Relaxed structures from a DFT study of interstitial O near the interface of SiO2 on Si(111)

They can include metastable forms and reference structures, such as a clean host or a free molecule. Learned potentials proposed many of the starting structures, and made any amorphous part.

A periodic cell (H6O86Si182), relaxed in r2SCAN:
274
Lattice="11.5491 0 0 0 13.3358 0 -0.2515 0.7446 30.4363" pbc="T T T"
Si 9.512 3.605 0.544
Si 7.594 0.179 0.627
Si 9.545 10.214 0.649
Si 11.388 0.246 0.687
Si 1.932 3.422 0.712
Si 0.01 6.868 0.728
Si 1.835 10.257 0.721
Si 5.583 10.305 0.677
Si 3.748 0.358 0.78
Si 5.644 3.578 0.804
Si 7.597 6.836 0.83
Si 3.713 6.961 0.798
Si 7.621 2.443 1.377
Si 11.431 2.483 1.412
Si 7.558 9.142 1.357
Si 1.812 12.502 1.429
Si 1.874 5.689 1.487
Si 9.585 5.786 1.474
Si 11.467 9.114 1.464
Si 9.505 12.429 1.471
Si 5.653 12.5 1.48
Si 5.633 5.804 1.556
Si 3.731 9.169 1.573
Si 3.793 2.477 1.736
Si 7.632 2.465 3.77
Si 11.457 2.486 3.797
Si 1.859 5.763 3.848
Si 9.571 5.795 3.83
Si 7.6 9.148 3.756
Si 11.462 9.133 3.821
Si 1.827 12.493 3.805
Si 5.679 12.491 3.841
Si 9.528 12.463 3.825
Si 5.671 5.816 3.893
Si 3.762 9.165 3.902
Si 3.776 2.481 4.026
Si 1.809 1.36 4.648
Si 9.541 1.36 4.593
Si 7.626 4.692 4.589
Si 11.473 4.686 4.639
Si 1.834 8.01 4.607
Si 5.699 8.05 4.635
Si 9.523 8.035 4.587
Si 3.747 11.396 4.642
Si 7.602 11.356 4.601
Si 11.462 11.363 4.602
Si 5.73 1.362 4.657
Si 3.769 4.713 4.718
Si 1.83 1.365 7.007
Si 5.728 1.368 7.003
Si 9.551 1.372 6.959
Si 3.781 4.716 7.045
Si 7.638 4.711 6.952
Si 11.482 4.704 6.988
Si 1.849 8.03 6.962
Si 9.543 8.043 6.961
Si 5.712 8.054 6.989
Si 3.768 11.392 6.998
Si 7.626 11.366 6.963
Si 11.47 11.373 6.962
Si 9.55 3.596 7.748
Si 1.837 10.255 7.747
Si 7.641 0.247 7.765
Si 3.78 0.278 7.784
Si 11.454 0.251 7.779
Si 1.847 3.594 7.783
Si 5.726 3.6 7.762
Si 3.78 6.947 7.774
Si 7.627 6.931 7.772
Si 11.474 6.935 7.756
Si 5.7 10.277 7.772
Si 9.55 10.264 7.762
Si 3.794 0.285 10.147
Si 7.645 0.258 10.117
Si 11.463 0.26 10.139
Si 1.862 3.607 10.13
Si 5.744 3.61 10.107
Si 9.564 3.613 10.098
Si -0.05 6.946 10.116
Si 3.793 6.946 10.122
Si 7.637 6.947 10.14
Si 1.844 10.258 10.102
Si 5.716 10.285 10.129
Si 9.566 10.279 10.13
Si -0.076 2.497 10.887
Si 3.811 2.533 10.892
Si 7.659 2.481 10.889
Si 1.875 5.83 10.914
Si 5.705 5.822 10.915
Si 9.576 5.839 10.888
Si -0.075 9.156 10.941
Si 3.78 9.171 10.88
Si 7.645 9.18 10.923
Si 1.855 12.479 10.873
Si 5.721 12.502 10.933
Si 9.539 12.492 10.959
Si -0.058 2.51 13.23
Si 7.686 2.487 13.238
Si 3.836 2.568 13.239
Si 9.605 5.853 13.236
Si 3.786 9.177 13.22
Si 1.864 12.475 13.215
Si 1.899 5.837 13.277
Si 5.71 5.82 13.277
Si -0.076 9.156 13.318
Si 7.66 9.196 13.287
Si 5.732 12.513 13.301
Si 9.526 12.51 13.334
Si 1.908 1.396 13.853
Si 7.686 4.721 13.944
Si 5.736 1.432 14.022
Si -0.031 4.726 14.032
Si 1.889 8.059 14.049
Si 5.718 8.069 13.958
Si -0.082 11.405 14.042
Si 3.792 11.384 14.022
Si 9.598 1.412 14.115
Si 9.534 8.038 14.13
Si 3.791 4.752 14.193
Si 7.612 11.387 14.204
Si 1.962 1.385 16.14
Si 7.726 4.701 16.259
Si 5.723 8.077 16.276
Si 5.739 1.462 16.363
Si 0.013 4.75 16.383
Si 1.91 8.071 16.402
Si -0.109 11.419 16.388
Si 3.778 11.379 16.369
Si 9.642 1.448 16.506
Si 9.509 7.992 16.525
Si 3.801 4.768 16.645
Si 7.586 11.386 16.635
Si 3.833 13.618 17.035
Si 1.808 10.308 17.094
Si 0.102 13.668 17.083
Si 1.844 3.488 17.173
Si 5.835 3.688 17.178
Si 9.648 3.716 17.243
Si 7.486 6.835 17.17
Si -0.011 6.97 17.174
Si 9.569 10.232 17.25
Si 7.636 13.714 17.176
Si 3.876 7.086 17.31
Si 5.592 10.194 17.284
H 3.791 13.641 18.515
O 0.557 0.495 18.674
O 6.965 6.515 18.728
O 1.69 10.332 18.726
O 7.454 0.694 18.792
O 1.557 3.024 18.751
O 6.183 3.925 18.786
O 9.762 3.942 18.884
O 4.145 7.474 18.918
O 5.248 9.891 18.893
O 9.759 10.081 18.894
Si 0.207 6.86 19.503
Si 1.242 1.66 19.574
Si 6.613 5.222 19.673
H 1.248 5.87 19.864
Si 4.555 8.758 19.857
O 8.129 11.822 19.934
O 10.293 6.316 20.048
O 0.643 8.313 20.131
Si 8.086 13.416 20.131
Si 9.572 4.859 20.219
Si 1.642 9.601 20.158
Si 8.995 10.502 20.25
O 2.596 1.111 20.267
O 9.571 0.644 20.362
O 7.98 4.951 20.496
O 3.17 9.234 20.548
O 5.375 5.445 20.698
O 7.949 9.383 20.727
O 0.22 1.939 20.79
O 5.58 8.505 21.113
O 1.115 10.699 21.211
O 10.037 10.741 21.443
O 7.221 13.79 21.408
Si 10.681 0.965 21.483
O 10.22 4.188 21.517
O 4.796 1.414 21.586
Si 3.195 1.465 21.72
Si 6.823 9.246 21.871
Si -0.125 11.309 22.029
O -0.182 12.923 21.967
O 2.719 2.949 22.171
Si 5.226 5.548 22.309
Si 6.074 0.9 22.414
O 6.359 10.651 22.536
O 1.395 6.704 22.622
O 10.083 1.843 22.712
O 6.647 6.147 22.765
O 3.953 6.454 22.754
O 2.658 13.754 22.846
Si 10.474 3.418 22.902
O 5.173 4.105 23.035
H 0.576 7.029 23.001
O 7.535 8.488 23.132
O 0.453 3.53 23.339
O 5.625 12.999 23.323
O 6.669 2.034 23.386
Si 2.022 3.382 23.575
Si 2.595 6.298 23.639
O 0.011 10.817 23.55
Si 6.075 11.556 23.846
Si 7.186 7.124 23.901
Si 6.021 3.296 24.142
O 9.663 4.125 24.088
O 2.57 4.768 24.136
Si 2.274 0.666 24.412
O 2.345 2.253 24.684
O 8.417 6.408 24.678
O 4.847 11.019 24.741
O 0.752 13.566 24.681
O 7.364 11.699 24.829
H 9.874 12.983 24.824
O 7.213 4.092 24.858
O 5.906 7.552 24.885
O 2.322 10.826 24.904
O 2.401 7.118 25.027
Si 0.74 10.54 24.955
Si 8.621 4.828 25.073
O 5.407 6.203 25.246
O 5.021 2.828 25.324
O 0.596 8.983 25.308
O 3.316 13.196 25.348
Si 3.572 11.606 25.543
Si 11.102 12.998 25.614
Si 1.494 7.901 26.103
O 0.049 11.505 26.053
Si 7.576 11.936 26.419
O 9.11 4.68 26.606
O 7.611 13.502 26.809
Si 5.012 3.067 26.92
Si 5.634 6.048 26.887
O 8.971 11.236 26.854
O 10.868 13.903 26.923
O 0.368 7.087 26.966
O 3.789 11.362 27.132
O 5.74 4.487 27.224
O 7.015 6.794 27.186
O 2.522 8.539 27.177
O 6.39 11.254 27.255
O 3.527 3.15 27.513
O 4.36 6.651 27.644
O 5.785 1.866 27.662
O 8.299 2.492 27.758
O 10.828 3.067 27.803
O 10.63 9.314 27.8
Si 7.265 1.285 27.923
Si 9.345 3.704 27.875
Si -0.138 1.577 28.044
O 1.462 1.674 27.965
O 4.95 9.16 27.985
Si 9.282 10.188 28.041
Si 5.046 10.774 27.971
O 9.469 6.988 28.069
Si 10.908 7.725 28.07
Si 3.763 8.074 28.103
O 8.037 9.141 28.077
Si 7.956 7.536 28.242
Si 2.61 2.546 28.684
O 9.179 4.426 29.321
O 9.37 11 29.433
O 7.342 14.032 29.424
O 10.959 0.997 29.482
O 0.001 7.544 29.533
O 5.056 11.28 29.499
O 3.464 1.52 29.612
O 1.957 3.769 29.551
O 3.271 7.896 29.613
O 7.279 7.226 29.66
H 1.637 10.952 29.666
H 5.225 4.328 29.76

A periodic cell (H6O86Si182), relaxed in r2SCAN:
274
Lattice="11.5491 0 0 0 13.3358 0 -0.2515 0.7446 30.4363" pbc="T T T"
Si 7.6 0.18 0.646
Si 9.531 3.61 0.553
Si 11.414 0.26 0.696
Si 1.942 3.429 0.722
Si 0.013 6.872 0.724
Si 9.571 10.235 0.662
Si 1.847 10.259 0.719
Si 5.596 10.301 0.697
Si 3.762 0.365 0.776
Si 5.66 3.584 0.804
Si 7.606 6.832 0.847
Si 3.733 6.937 0.763
Si 7.635 2.448 1.378
Si 11.445 2.491 1.429
Si 7.582 9.145 1.354
Si 1.831 12.503 1.432
Si 1.882 5.697 1.48
Si 9.597 5.787 1.488
Si 11.483 9.116 1.47
Si 9.525 12.446 1.479
Si 5.66 12.501 1.493
Si 5.644 5.802 1.573
Si 3.74 9.148 1.552
Si 3.808 2.482 1.736
Si 7.644 2.466 3.77
Si 11.469 2.487 3.807
Si 1.869 5.765 3.845
Si 9.583 5.795 3.841
Si 7.615 9.148 3.754
Si 11.476 9.132 3.826
Si 1.843 12.491 3.807
Si 5.688 12.49 3.849
Si 9.543 12.469 3.831
Si 5.68 5.813 3.905
Si 3.771 9.151 3.886
Si 3.789 2.482 4.027
Si 1.823 1.359 4.649
Si 9.552 1.363 4.6
Si 7.637 4.69 4.594
Si 11.487 4.687 4.645
Si 1.845 8.007 4.611
Si 5.711 8.05 4.633
Si 9.535 8.035 4.593
Si 3.758 11.385 4.637
Si 7.615 11.356 4.6
Si 11.475 11.363 4.604
Si 5.743 1.363 4.657
Si 3.775 4.712 4.722
Si 1.841 1.364 7.007
Si 5.739 1.369 7.001
Si 9.561 1.373 6.963
Si -0.056 4.702 6.993
Si 3.788 4.714 7.049
Si 7.647 4.707 6.956
Si 1.86 8.027 6.965
Si 9.554 8.041 6.966
Si 5.722 8.053 6.989
Si 3.778 11.385 6.994
Si 7.636 11.364 6.963
Si 11.481 11.372 6.963
Si 1.848 10.251 7.748
Si 7.65 0.246 7.763
Si 3.792 0.275 7.774
Si 11.465 0.25 7.779
Si 1.856 3.59 7.791
Si 5.734 3.599 7.764
Si 9.56 3.595 7.754
Si -0.065 6.931 7.758
Si 3.79 6.944 7.778
Si 7.636 6.928 7.772
Si 5.71 10.275 7.771
Si 9.561 10.263 7.763
Si -0.076 0.259 10.137
Si 3.806 0.286 10.135
Si 7.651 0.257 10.113
Si 1.87 3.603 10.139
Si 5.75 3.608 10.11
Si 9.571 3.611 10.104
Si -0.041 6.939 10.117
Si 3.8 6.942 10.125
Si 7.644 6.94 10.139
Si 1.853 10.254 10.102
Si 5.725 10.281 10.129
Si 9.574 10.275 10.13
Si -0.071 2.494 10.895
Si 3.821 2.529 10.897
Si 7.665 2.477 10.891
Si 1.883 5.826 10.922
Si 5.711 5.818 10.92
Si 9.585 5.837 10.893
Si -0.066 9.147 10.937
Si 3.788 9.168 10.882
Si 7.653 9.172 10.917
Si 1.872 12.48 10.858
Si 5.728 12.5 10.926
Si 9.546 12.492 10.95
Si -0.058 2.505 13.241
Si 7.688 2.482 13.24
Si 3.844 2.565 13.246
Si 9.612 5.852 13.242
Si 3.793 9.174 13.222
Si 1.886 12.478 13.195
Si 1.907 5.832 13.287
Si 5.712 5.814 13.283
Si -0.067 9.146 13.31
Si 7.667 9.182 13.278
Si 5.737 12.512 13.291
Si 9.533 12.51 13.32
Si 1.914 1.394 13.851
Si 7.691 4.717 13.943
Si 5.743 1.424 14.032
Si -0.027 4.722 14.041
Si 5.723 8.064 13.96
Si -0.061 11.405 13.986
Si 3.803 11.382 14.024
Si 9.594 1.405 14.126
Si 9.541 8.036 14.139
Si 1.897 8.055 14.056
Si 3.796 4.746 14.21
Si 7.617 11.376 14.168
Si 1.96 1.382 16.137
Si 7.727 4.699 16.257
Si 5.723 8.068 16.279
Si -0.078 11.425 16.312
Si 5.746 1.447 16.378
Si 0.012 4.745 16.393
Si 1.919 8.067 16.411
Si 3.79 11.379 16.374
Si 9.622 1.437 16.524
Si 9.514 7.998 16.541
Si 7.588 11.361 16.582
Si 3.802 4.757 16.671
Si 3.828 13.618 17.044
Si 1.813 10.311 17.083
Si 0.092 13.656 17.053
Si 1.836 3.474 17.187
Si 5.844 3.675 17.182
Si 9.642 3.713 17.25
Si 7.486 6.832 17.174
Si -0.006 6.969 17.179
Si 9.605 10.271 17.171
Si 7.627 13.66 17.182
Si 3.883 7.082 17.332
Si 5.602 10.183 17.285
H 3.775 13.649 18.525
O 0.532 13.783 18.649
O 6.945 6.491 18.719
O 1.671 10.363 18.713
O 7.41 0.486 18.812
O 1.521 2.986 18.755
O 6.214 3.891 18.789
O 9.881 10.298 18.806
O 9.743 3.948 18.889
O 4.159 7.486 18.936
O 5.273 9.891 18.899
Si 0.209 6.877 19.508
Si 1.176 1.62 19.566
Si 6.613 5.202 19.671
H 1.266 5.907 19.878
Si 4.559 8.78 19.869
O 10.302 6.317 20.044
O 0.628 8.347 20.119
Si 1.633 9.632 20.145
O 8.002 11.614 20.087
Si 9.566 4.872 20.223
Si 9.087 10.423 20.197
Si 8.008 13.228 20.175
O 2.507 1.064 20.293
O 8.296 8.982 20.357
O 9.503 13.785 20.381
O 7.974 4.96 20.509
O 3.161 9.264 20.528
O 0.1 1.898 20.734
O 5.346 5.404 20.672
O 5.543 8.53 21.157
O 1.128 10.727 21.212
O 10.064 10.695 21.429
O 7.147 13.694 21.423
Si 10.597 0.913 21.469
O 10.223 4.2 21.518
O 4.74 1.366 21.557
Si 3.142 1.432 21.723
O 8.118 8.769 21.796
Si -0.124 11.305 22.035
O 11.339 12.918 22.004
O 2.69 2.929 22.163
Si 5.178 5.522 22.276
Si 6.57 9.077 22.292
Si 6.003 0.85 22.408
O 1.338 6.748 22.6
O 6.287 10.634 22.618
O 9.968 1.834 22.656
O 6.581 6.173 22.735
O 3.898 6.426 22.729
Si 10.429 3.389 22.884
O 2.629 13.74 22.876
O 5.133 4.101 23.047
H 0.543 7.133 22.974
O 0.408 3.396 23.328
O 6.604 2 23.354
O 5.533 12.986 23.356
Si 1.981 3.357 23.564
Si 2.529 6.306 23.61
O 0.007 10.813 23.553
O 6.671 8.433 23.797
Si 6.018 11.566 23.912
Si 5.988 3.262 24.13
O 9.669 4.137 24.084
O 2.464 4.776 24.097
Si 6.844 6.863 24.162
Si 2.254 0.673 24.439
O 2.351 2.262 24.694
O 8.293 6.369 24.722
O 0.728 13.584 24.701
O 7.216 4.029 24.814
O 4.809 11.023 24.828
O 7.327 11.74 24.86
H 9.842 13.03 24.856
O 2.366 7.128 25.005
Si 0.705 10.546 24.972
O 2.288 10.835 24.959
Si 8.604 4.796 25.075
O 5.633 6.394 25.149
O 5.013 2.832 25.344
O 0.557 8.986 25.307
O 3.281 13.208 25.394
Si 3.527 11.621 25.608
Si 11.078 13.021 25.634
Si 1.459 7.902 26.094
O -0.001 11.515 26.057
Si 7.545 11.953 26.451
O 9.082 4.652 26.611
Si 5.657 6.136 26.75
O 7.575 13.519 26.837
Si 5.05 3.149 26.929
O 8.939 11.249 26.881
O 0.335 7.086 26.957
O 10.881 13.923 26.95
O 5.786 4.581 27.151
O 6.968 6.955 27.183
O 2.471 8.553 27.179
O 3.744 11.387 27.197
O 6.358 11.26 27.274
O 4.308 6.683 27.42
O 3.574 3.229 27.552
O 5.834 1.973 27.697
O 8.376 2.457 27.82
O 10.873 3.104 27.797
O 10.617 9.329 27.8
O 1.504 1.711 27.932
Si 9.377 3.706 27.892
Si 7.276 1.308 27.956
Si -0.096 1.612 28.044
Si 3.744 8.054 28.044
O 4.914 9.164 27.971
Si 5.019 10.777 27.995
O 9.438 7.013 28.052
Si 10.884 7.737 28.063
Si 9.291 10.225 28.078
O 8.04 9.194 28.213
Si 7.939 7.582 28.278
Si 2.641 2.578 28.684
O 9.216 4.445 29.33
O 9.436 11.063 29.45
O 7.318 14.024 29.445
O 11.018 1.041 29.491
O -0.021 7.549 29.526
O 5.057 11.267 29.523
O 3.48 1.534 29.608
O 1.96 3.776 29.562
O 3.328 7.773 29.565
O 7.277 7.192 29.682
H 1.636 10.955 29.663
H 5.241 4.348 29.76

A periodic cell (H6O86Si182, charge -1, net moment 1 μB), relaxed in r2SCAN:
274
Lattice="11.5491 0 0 0 13.3358 0 -0.2515 0.7446 30.4363" pbc="T T T"
O 8.626 6.474 0.338
Si 9.571 3.532 0.544
Si 7.173 7.198 0.473
Si 7.576 0.169 0.632
Si 11.412 0.219 0.693
Si 1.952 3.424 0.685
Si 0.05 6.831 0.663
Si 3.694 6.957 0.716
Si 9.535 10.238 0.666
Si 1.809 10.261 0.702
Si 5.526 10.391 0.677
Si 3.749 0.393 0.788
Si 5.668 3.594 0.755
Si 9.695 5.712 1.344
Si 7.631 2.44 1.357
Si 11.479 2.445 1.415
Si 1.897 5.69 1.44
Si 11.45 9.085 1.43
Si 7.486 9.293 1.386
Si 1.828 12.497 1.436
Si 5.606 5.832 1.467
Si 3.711 9.164 1.523
Si 9.505 12.446 1.488
Si 5.625 12.547 1.514
Si 3.813 2.512 1.725
Si 9.496 5.833 3.722
Si 7.62 2.472 3.752
Si 11.45 2.495 3.79
Si 1.835 5.777 3.804
Si 5.655 5.837 3.824
Si 11.449 9.131 3.791
Si 7.575 9.194 3.765
Si 1.819 12.502 3.806
Si 9.517 12.48 3.835
Si 3.742 9.167 3.861
Si 5.661 12.507 3.863
Si 3.77 2.503 4.016
Si 1.804 1.375 4.644
Si 9.531 1.377 4.591
Si 7.596 4.707 4.55
Si 11.42 4.722 4.568
Si 1.818 8.016 4.587
Si 5.68 8.061 4.609
Si 9.497 8.051 4.555
Si 3.731 11.393 4.637
Si 7.588 11.385 4.626
Si 11.45 11.363 4.588
Si 5.718 1.38 4.66
Si 3.753 4.74 4.687
Si 7.617 4.722 6.92
Si 11.453 4.722 6.937
Si 1.834 8.033 6.947
Si 9.525 8.05 6.935
Si 1.821 1.374 7.002
Si 5.715 1.38 7.006
Si 9.539 1.384 6.957
Si 3.764 4.73 7.02
Si 5.693 8.06 6.97
Si 3.754 11.391 6.994
Si 7.613 11.385 6.981
Si 11.458 11.375 6.95
Si 5.709 3.614 7.75
Si 9.531 3.612 7.73
Si 11.454 6.942 7.74
Si 1.823 10.255 7.743
Si 3.767 0.28 7.783
Si 7.63 0.264 7.779
Si 11.443 0.255 7.77
Si 1.823 3.611 7.756
Si 7.61 6.938 7.753
Si 3.765 6.954 7.768
Si 5.687 10.282 7.771
Si 9.538 10.268 7.756
Si 3.78 0.283 10.15
Si 7.633 0.267 10.13
Si 11.452 0.259 10.132
Si 1.846 3.614 10.112
Si 5.732 3.616 10.098
Si 9.548 3.619 10.086
Si -0.067 6.946 10.107
Si 3.782 6.947 10.118
Si 7.624 6.948 10.126
Si 1.832 10.255 10.099
Si 5.704 10.288 10.132
Si 9.557 10.279 10.126
Si 3.799 2.536 10.883
Si 7.646 2.49 10.897
Si 11.458 2.499 10.876
Si 1.86 5.833 10.91
Si 5.697 5.823 10.914
Si 9.56 5.839 10.888
Si -0.085 9.153 10.941
Si 3.769 9.171 10.883
Si 7.634 9.179 10.918
Si 1.84 12.474 10.879
Si 5.71 12.507 10.946
Si 9.53 12.492 10.962
Si -0.071 2.503 13.223
Si 3.832 2.564 13.234
Si 9.589 5.845 13.24
Si 3.78 9.173 13.224
Si 1.846 12.461 13.226
Si 7.675 2.488 13.252
Si 1.888 5.836 13.276
Si 5.706 5.814 13.278
Si -0.081 9.149 13.321
Si 7.654 9.189 13.283
Si 5.721 12.517 13.319
Si 9.518 12.504 13.34
Si 1.9 1.39 13.834
Si -0.042 4.718 14.028
Si 7.675 4.715 13.981
Si 5.714 8.062 13.958
Si 3.782 11.379 14.034
Si 5.73 1.439 14.058
Si 9.588 1.405 14.127
Si 9.53 8.031 14.128
Si 1.885 8.055 14.063
Si -0.102 11.389 14.072
Si 3.783 4.75 14.187
Si 7.605 11.377 14.205
Si 1.957 1.371 16.116
Si 7.725 4.691 16.307
Si 5.731 8.062 16.275
Si 5.742 1.476 16.417
Si 0.008 4.733 16.378
Si 1.916 8.063 16.42
Si 3.771 11.369 16.382
Si 11.407 11.386 16.43
Si 9.635 1.43 16.525
Si 9.516 7.975 16.52
Si 3.798 4.768 16.635
Si 7.579 11.363 16.633
Si 3.825 13.614 17.035
Si 1.798 10.302 17.113
Si 0.105 13.644 17.068
Si 1.85 3.475 17.15
Si 5.822 3.718 17.247
Si 7.5 6.838 17.192
Si -0.008 6.949 17.173
Si 7.632 13.681 17.202
Si 9.657 3.696 17.271
Si 3.891 7.078 17.325
Si 5.59 10.176 17.286
Si 9.528 10.185 17.314
H 3.746 13.639 18.512
O 0.609 0.464 18.639
O 1.586 3.006 18.725
O 1.683 10.337 18.744
O 7.457 0.583 18.826
O 7.012 6.572 18.762
O 9.8 3.904 18.909
O 6.1 4.04 18.852
O 4.203 7.446 18.924
O 5.283 9.863 18.892
O 9.606 9.93 18.951
Si 1.258 1.645 19.549
Si 0.246 6.823 19.498
Si 6.633 5.308 19.747
H 1.322 5.857 19.821
Si 4.604 8.734 19.88
O 8.036 11.683 20.006
O 10.363 6.257 20.075
O 0.662 8.289 20.1
Si 1.669 9.566 20.161
Si 8.083 13.284 20.165
O 2.59 1.101 20.275
Si 9.604 4.821 20.252
O 9.602 13.789 20.333
Si 8.944 10.391 20.36
O 8.02 4.951 20.487
O 3.194 9.197 20.518
O 0.172 1.932 20.697
O 5.511 5.61 20.855
O 8.028 9.27 21.046
O 5.591 8.528 21.151
O 1.171 10.629 21.254
Si 10.711 0.891 21.417
O 10.097 10.774 21.401
O 7.274 13.745 21.446
O 4.833 1.331 21.515
O 10.187 4.14 21.569
Si 3.243 1.452 21.706
O -0.044 12.911 21.897
Si -0.069 11.302 22.016
O 2.838 2.958 22.147
Si 6.766 9.209 22.082
Si 6.101 0.896 22.409
Si 5.407 5.734 22.489
O 6.329 10.729 22.51
O 1.487 6.815 22.565
O 10.107 1.741 22.653
Si 10.516 3.304 22.901
O 4.056 6.58 22.863
H 0.631 7.051 22.93
O 2.697 13.774 22.856
O 6.759 6.334 23.037
O 5.238 4.245 23.123
O 0.523 3.436 23.208
O 6.666 2.1 23.294
O 5.659 13.054 23.394
Si 2.084 3.404 23.52
O 7.155 8.59 23.505
Si 2.647 6.371 23.619
O 0.015 10.868 23.553
Si 6.096 11.581 23.863
Si 6.067 3.327 24.146
O 2.546 4.825 24.06
O 9.777 3.865 24.193
Si 2.305 0.712 24.416
Si 7.264 7.203 24.453
O 8.643 6.235 24.615
O 2.399 2.302 24.664
O 0.774 13.63 24.678
O 4.861 11.051 24.759
O 7.39 11.705 24.844
H 9.896 13.026 24.818
O 7.3 3.993 24.904
O 2.337 10.871 24.896
O 2.432 7.168 25.011
Si 0.754 10.581 24.95
Si 8.728 4.708 25.068
O 5.062 2.811 25.31
O 0.605 9.024 25.287
O 5.966 6.561 25.362
O 3.325 13.234 25.368
Si 3.586 11.643 25.55
Si 11.126 13.041 25.603
O 7.788 8.199 25.796
O 0.075 11.553 26.048
Si 1.538 7.966 26.075
Si 7.597 11.917 26.435
O 9.146 4.572 26.633
O 7.608 13.488 26.83
Si 5.065 3.124 26.894
Si 5.731 6.154 26.898
O 8.994 11.238 26.892
O 10.893 13.93 26.923
O 0.472 7.132 26.964
O 2.551 8.664 27.129
O 3.804 11.397 27.138
O 5.738 4.561 27.167
Si 8.056 7.79 27.31
O 6.412 11.234 27.273
O 4.296 6.697 27.419
O 3.575 3.146 27.504
O 9.49 7.073 27.613
O 5.869 1.959 27.669
O 6.9 6.781 27.845
Si 7.293 1.271 27.948
O 8.431 2.389 27.896
O 10.921 3.067 27.874
Si 9.414 3.658 27.915
O 10.696 9.376 27.86
O 1.522 1.635 27.97
Si 10.9 7.748 27.965
Si 3.767 8.085 28.024
O 4.949 9.183 28.021
Si 5.053 10.793 27.978
Si -0.081 1.561 28.06
Si 9.322 10.218 28.104
O 8.114 9.137 28.252
Si 2.662 2.538 28.666
O 9.245 4.425 29.337
O 7.276 13.977 29.444
O 11.02 0.947 29.49
O 1.99 3.753 29.537
O -0.152 7.432 29.468
O 3.257 7.816 29.528
O 9.4 11.088 29.465
O 5.046 11.341 29.496
O 3.512 1.526 29.618
H 1.608 10.984 29.647
H 5.24 4.305 29.714
